Computed values

Ag2HgSnSe2S2 (C2) / HSE06 with spin-orbit coupling / HSE06+SOC band gap 0.68 eV / valence-band-edge spin splitting calculated with HSE06 12 meV / linear-in-k spin-splitting parameter of the valence band edge from HSE06 0.48 eV Å / relative weight of the Rashba component in the HSE06 valence-band-edge spin texture 57 % / single-axis spin fraction at the valence band edge in HSE06 99 % / overall uniaxial spin fraction at the valence band maximum in HSE06 93 %